{"compound": "ZrS2/MoS2 heterobilayer", "method": "r2SCAN+rVV10 with HSE06 band edges", "remark": "this method failed a lab check: barrier for holes", "hole barrier from the lower sheet into the upper [eV]": 0.732}
{"compound": "TiNBr/WSi2N4 heterobilayer", "method": "r2SCAN+rVV10 with HSE06 band edges", "remark": "unreliable, as it has next to no gap; this method failed a lab check: barrier for holes", "hole barrier from the lower sheet into the upper [eV]": 0.818}
{"compound": "ZrSeS/WSeS heterobilayer", "method": "r2SCAN+rVV10 with HSE06 band edges", "remark": "this method failed a lab check: barrier for holes", "hole barrier from the lower sheet into the upper [eV]": 0.330}
{"compound": "YOI/HfS2 heterobilayer", "method": "r2SCAN+rVV10 with HSE06 band edges", "remark": "this method failed a lab check: barrier for holes", "hole barrier from the lower sheet into the upper [eV]": -0.0269}
{"compound": "Mo0.5W0.5S2/MoSeS heterobilayer", "method": "r2SCAN+rVV10 with HSE06 band edges", "remark": "this method failed a lab check: barrier for holes", "hole barrier from the lower sheet into the upper [eV]": -0.233}
{"compound": "BiOCl on SiH", "method": "r2SCAN+rVV10 with HSE06 band edges", "remark": "this method failed a lab check: barrier for holes", "hole barrier from the lower sheet into the upper [eV]": 2.63}
{"compound": "WTeS/PtSTe heterobilayer", "method": "r2SCAN+rVV10 with HSE06 band edges", "remark": "this method failed a lab check: barrier for holes", "hole barrier from the lower sheet into the upper [eV]": 0.944}
{"compound": "BiOI/GaTe heterobilayer", "method": "r2SCAN+rVV10 with HSE06 band edges", "remark": "this method failed a lab check: barrier for holes", "hole barrier from the lower sheet into the upper [eV]": 1.20}
{"compound": "YOBr/GaS heterobilayer", "method": "r2SCAN+rVV10 with HSE06 band edges", "remark": "this method failed a lab check: barrier for holes", "hole barrier from the lower sheet into the upper [eV]": 1.22}
{"compound": "PbI2/GeH heterobilayer", "method": "r2SCAN+rVV10 with HSE06 band edges", "remark": "this method failed a lab check: barrier for holes", "hole barrier from the lower sheet into the upper [eV]": 1.67}
{"compound": "ZrSeS on PtSeS", "method": "r2SCAN+rVV10 with HSE06 band edges", "remark": "this method failed a lab check: barrier for holes", "hole barrier from the lower sheet into the upper [eV]": -0.467}
{"compound": "WSi2N4/HfS2 heterobilayer", "method": "r2SCAN+rVV10 with HSE06 band edges", "remark": "this method failed a lab check: barrier for holes", "hole barrier from the lower sheet into the upper [eV]": -1.23}
{"compound": "Mo0.75W0.25Se2/WSTe heterobilayer", "method": "r2SCAN+rVV10 with HSE06 band edges", "remark": "this method failed a lab check: barrier for holes", "hole barrier from the lower sheet into the upper [eV]": 0.824}
{"compound": "InOBr/GaS heterobilayer", "method": "r2SCAN+rVV10 with HSE06 band edges", "remark": "this method failed a lab check: barrier for holes", "hole barrier from the lower sheet into the upper [eV]": 1.13}
{"compound": "arsenene on In2Se3-tet", "method": "r2SCAN+rVV10 with HSE06 band edges", "remark": "this method failed a lab check: barrier for holes", "hole barrier from the lower sheet into the upper [eV]": 0.216}
{"compound": "BiITe/Cu2WS4 heterobilayer", "method": "r2SCAN+rVV10 with HSE06 band edges", "remark": "this method failed a lab check: barrier for holes", "hole barrier from the lower sheet into the upper [eV]": -0.529}
{"compound": "MgI2/GaS heterobilayer", "method": "r2SCAN+rVV10 with HSE06 band edges", "remark": "this method failed a lab check: barrier for holes", "hole barrier from the lower sheet into the upper [eV]": -0.0679}
{"compound": "CdPSe3 on GaS", "method": "r2SCAN+rVV10 with HSE06 band edges", "remark": "this method failed a lab check: barrier for holes", "hole barrier from the lower sheet into the upper [eV]": -0.598}
{"compound": "BiOBr on ZrSe3", "method": "r2SCAN+rVV10 with HSE06 band edges", "remark": "this method failed a lab check: barrier for holes", "hole barrier from the lower sheet into the upper [eV]": 2.15}
{"compound": "CdBr2 on In2Se3-oct", "method": "r2SCAN+rVV10 with HSE06 band edges", "remark": "this method failed a lab check: barrier for holes", "hole barrier from the lower sheet into the upper [eV]": 1.01}
{"compound": "ZrS2 on InSe", "method": "r2SCAN+rVV10 with HSE06 band edges", "remark": "this method failed a lab check: barrier for holes", "hole barrier from the lower sheet into the upper [eV]": 0.476}
{"compound": "PtSTe on Mo0.5W0.5S2", "method": "r2SCAN+rVV10 with HSE06 band edges", "remark": "this method failed a lab check: barrier for holes", "hole barrier from the lower sheet into the upper [eV]": -1.01}
{"compound": "WTeSe/WSTe heterobilayer", "method": "r2SCAN+rVV10 with HSE06 band edges", "remark": "this method failed a lab check: barrier for holes", "hole barrier from the lower sheet into the upper [eV]": 0.723}
{"compound": "PtSeTe on Mo0.75W0.25Te2", "method": "r2SCAN+rVV10 with HSE06 band edges", "remark": "this method failed a lab check: barrier for holes", "hole barrier from the lower sheet into the upper [eV]": -0.227}